Calculated properties

delafossite LaCuO2 (space group R-3m), Rh substituting for Cu, 1 in 8
functional: SevenNet-l3i5 (machine-learned potential)
energy of substitution: 2.17 eV

orthorhombic ordered Ba0.5Sr0.5Al2Ge2 (space group Cmmm)
functional: PBEsol
cell volume per atom: 22.1 Å³ per atom

stannite-type CdCu2SiTe4, Co at the Cd position (CoCd), site fraction 1/4
functional: SevenNet-l3i5+D3(BJ) (machine-learned potential)
energy of substitution: 1.30 eV

tetragonal Fe2NiPt (space group I-4m2)
functional: PET-OMat-S (machine-learned potential)
cell volume per atom: 12.7 Å³ per atom